DFT results

Compound; Space group; Functional; Remark; Result
VW₂Ta₃; P4/mmm; rSCAN; -; N(E) within ~0.2 eV of EF 1.025 states/eV per atom
AlGa₂Ni₂; P3̄m1; HSE06 hybrid DFT; -; N(E) within ~0.2 eV of EF 0.218 states/eV per atom
Pt₃SnGe₂; P6/mmm; HSEsol; doubtful; N(E) within ~0.2 eV of EF 0.300 states/eV per atom
Sc3AgAl3Ge2; P-62m; r2SCAN meta-GGA; -; N(E) within ~0.2 eV of EF 0.517 states/eV per atom
W₃SSe₅; P3m1; rVV10; -; "N(E) within ~0.2 eV of EF 0.419 states/eV per atom; G_Hill 26.25 GPa; Hill Young's modulus EH 66.57 GPa; elastic stiffness constant C11 142.9 GPa; elastic stiffness constant C12 3.50 GPa; elastic stiffness constant C13 30.33 GPa"
CrMoWC₃; P6̄; HISS; -; N(E) within ~0.2 eV of EF 0.135 states/eV per atom
Zr2MgAl; Cmmm; r2SCAN meta-GGA; -; "N(E) within ~0.2 eV of EF 0.744 states/eV per atom; polarization-averaged intraband plasma energy 3.781 eV; mean ρ0 × λ over crystal directions 15.18 10⁻¹⁶ Ω m²"
RhIr; I4₁/amd; DFT (PBEsol); -; "N(E) within ~0.2 eV of EF 1.023 states/eV per atom; average Fermi velocity 5.274 10⁵ m/s; polarization-averaged intraband plasma energy 8.736 eV; ωp (basal plane) 9.072 eV; intraband plasma frequency ωp (E ∥ c) 8.022 eV; mean ρ0 × λ over crystal directions 4.194 10⁻¹⁶ Ω m²"